Simulation summary

DFT (PBEsol) predicts that cubic Rb₂YCuCl₆ (Fm3̄m, No. 225) has a direction-averaged hole mass mh (harmonic mean) of 1.343 m0.
r2SCAN meta-GGA gives hexagonal La₅Pb₃ (P6₃/mcm, No. 193) (+2.4% biaxial strain in the (0001) plane, other dimensions held) an avg. NN distance rNN of 3.388 Å, a d_min(La–first shell) of 3.343 Å and a longest La–X distance (X = first-shell neighbor) of 4.301 Å.
DFT (PBEsol) gives CoPdSi2 (P21) (+3% biaxial strain in the (100) plane) an electronic density of states near the Fermi level (within about 0.2 eV) of 0.432 states/eV per atom, a strain energy per atom of 15.70 meV per atom and a half-trace of the in-plane stress tensor (compression negative) of 6.627 GPa.
DFT (PBE) predicts that Pb2AlTaO6 (P4/mmm) (+1% biaxial strain in the (001) plane) (remark: doubtful) has an electron band mass of 0.44 m0.
DFT-LDA predicts that monoclinic WAs₂O₇ (P2₁/c, No. 14) (+2.4% biaxial strain in the (010) plane) has a calculated Eg (direct) of 2.720 eV.
HSE06@PBE predicts that orthorhombic MgCdHf₂O₆ (Pmn2₁, No. 31) has a calculated Eg (direct) of 4.836 eV.
DFT (PBEsol) gives cubic Pb₂Ge (Fm3̄m, No. 225) (remark: without LO-TO splitting) a maximum zone-center phonon frequency (no LO-TO splitting) of 112 cm⁻¹.
DFT-LDA gives tetragonal Pb₂SeTe (P4/mmm, No. 123) (at 1.5 GPa) an elastic stiffness coefficient c44 of 17.41 GPa, a Poisson's ratio (Hill) of 0.263, an isotropic aggregate VP of 3.415 km s⁻¹, an aggregate shear-wave velocity VS of 1.937 km s⁻¹ and a θD from elastic constants of 208.9 K.